DFT results

crystal  symmetry  case  functional  remark  result
ScSbSeTe2  R3m  sheet, 2 layers  DFT-LDA  doubtful  CBM depth below vacuum 5.77 eV
rhombohedral CoNiSi2As2  R3m  -  DFT (PBE)  -  N(E) within ~0.4 eV of E_F 0.460 states/eV per atom
rhombohedral ZrTiN2  R-3m  -  PET-OMAD-S (machine-learned potential)  -  V/N 10.5 Å3/atom
VO2(R)  -  (100) face, 6.9 Å thick  DFT (PBEsol)  -  N(E) within ~0.2 eV of E_F 0.441 states/eV per atom; DOS spin polarization near E_F 82.20 %; highest spin moment of any atom 1.393 μ_B